DFT results

[PBEsol on HSE06 geometries] GaAs, gallium-site tantalum, charge +1, spin 1/2, about D2d symmetry, nucleus: As with 4 Ga at 2.45 to 2.46 Å, 4.73 Å from the atom with the most spin, mean of 4 alike (remark: the isotropic part lacks core polarization; in a test radical the isotropic part was over 25% off the all-electron value): ⁷⁵As isotropic hyperfine coupling constant a_iso = -1.55 MHz, b(⁷⁵As) (anisotropic hf term, A∥ = a + 2b) = 1.82 MHz